compound	space group	functional	magnitude of the La quadrupole coupling constant [MHz]	La NQR frequency ν_NQR (highest line) [MHz]	main component V_zz of the EFG tensor at Fe [×10²¹ V/m²]	Fe-site field-gradient asymmetry parameter
Ruddlesden–Popper SrLa2Fe2O7	I4/mmm	r2SCAN+U	80.5	17.3	4.50	0.00